DFT results

formula; system; theory; remark; result
first TS of Si-N bond scission by HF in aqueous solution (Si(NH2)3-NH2 cluster model of silicon nitride); "no further explicit waters, etchant at 1 mol/L, associative path; at this point: Si-F forms and H transfer"; ωB97M-V/SMD//B3LYP-D4; -; "Si-N Wiberg bond order (bond to the leaving group) 0.50; intrinsic atomic orbital charge on the central Si 1.76 e; intrinsic atomic orbital charge on the leaving N -0.79 e; Si-F Wiberg bond order (forming bond) 0.15"
reaction NiCp2* → Ni(Cp)* + (Cp)* on Ni/Si-terminated NiSi(111) precovered with 2.6 N(CH3)2 per nm²; 1.54 nm² cell; r²SCAN+rVV10//rev-vdW-DF2; "the same calculation in rev-vdW-DF2 missed its lab check on clean surfaces' barriers; any barrier to entering the layer is left out; only an estimate, as no saddle converged"; energy of the transition state relative to the gas-phase reactant 0.21 eV
otherwise H-covered Si(110); "reaction AsH2* + H* → AsH* + H2(g) (elimination from an adsorbed fragment; the group's H leaves with the other site's H) at two bonded surface atoms (Ge-AsH2 and Ge-H), 1.25 nm² cell"; HSE06-D3(BJ)//r²SCAN+rVV10; not checked against measurements; "activation barrier 1.85 eV; overall barrier (largest rise from any state to a later one, desorption included) 1.85 eV"
SiH3N(CH3)2* → SiH2N(CH3)2* + H* step on CsCl-type RuSi(110) with Ru/Si termination and a N(CH3)2 precoverage of 4.1 nm⁻²; 0.97 nm² cell; harmonic transition-state theory on rev-vdW-DF2; "this method missed its lab check on clean surfaces' barriers; the surface itself rearranges; the layer rearranges into a higher form than its reference, and a lower one may exist; a pose with a barely broken bond is lower; an adsorbed state may be short-lived; an earlier saddle may be higher; may be too fast, as any rise to the separated fragments isn't counted"; "log10 of the forward rate constant in s⁻¹ (200 °C) 12.2; log10 of the forward rate constant in s⁻¹ (300 °C) 12.3; log10 of the forward rate constant in s⁻¹ (400 °C) 12.4"